First-principles data

crystal; space group; case; theory; hole effective mass m_h* harmonically averaged over directions [m₀]
ordered W₀.₅Mo₀.₅Se₂; Pmmn; sheet, number of layers: 4; PBE+D3(BJ); 0.848